First-principles data

* 3C-gallium phosphide, Li_Ga defect, charge -2, atom: P with 3 Ga at 2.31 Å and 1 Li at 2.35 Å, 2.3 Å from the defect: PBEsol ΔSCF on r2SCAN geometries (remark: such values missed their lab check, which had only other elements; one k-point can split like atoms by about 0.3 eV) P 2p core-electron binding energy shift (ΔCEBE) relative to the pristine lattice -1.23 eV